Computed values

[PW91] BiSbSeTe2, sheet, +4.5% uniaxial strain in its plane, at right angles to a shortest lattice vector: effective mass of electrons = 0.10 m0
[revPBE] Heusler VNi2Sn [Fm-3m]: average DOS within approximately ±0.2 eV of the Fermi level = 1.083 states/eV per atom, mean magnitude of the group velocity on the Fermi surface = 2.189 10⁵ m/s, maximum spin magnetic moment on a single atom = 0.000 Bohr magnetons
[PBE] ZrSn2STe4Se, sheet: average DOS within approximately ±0.2 eV of the Fermi level = 0.284 states/eV per atom
[PBE+D3] ZnHgSeTe [Pmm2], -1% biaxial strain in the (100) plane: mean atomic volume = 28.2 A^3/atom
[SevenNet-l3i5 (machine-learned potential)] KBiRu2O6 [Imm2], -4.5% uniaxial strain along [001]: mean atomic volume = 12.4 A^3/atom
[LDA] SnSi7C8 [Pm]: effective mass of electrons = 0.35 m0
[SevenNet-0 (machine-learned potential)] Cs2LiLaF6 [Fm-3m] (remark: without LO-TO splitting): highest phonon wavenumber at q = 0 (without LO–TO splitting) = 427 cm^-1
[PBE+U] ZnCr2Mn2O8 [Cmce]: ΔH_f = -1.86 eV atom⁻¹
[LDA] MoSeTe [P63mc], at 2 GPa: harmonic mean of the directional hole effective masses = 1.056 m0
[PBEsol] NiWMo2 [Cmm2], +0.8% uniaxial strain along [100]: longest Ni–neighbour distance in the first coordination sphere = 3.244 Å, average strain perpendicular to the loading direction = -0.320 %
[PBEsol] Zn2STe [P3m1], -1.5% uniaxial strain along [1-100] (remark: doubtful: the gap is so narrow that the bands may be crossed or inverted): calculated band-gap energy = 0.12 eV [experiment: unstrained ZnS0.5Te0.5 (alloy): band gap 2.36 eV]
[EAM (force field)] FePtPd6 [P4/mmm]: mean atomic volume = 14.3 A^3/atom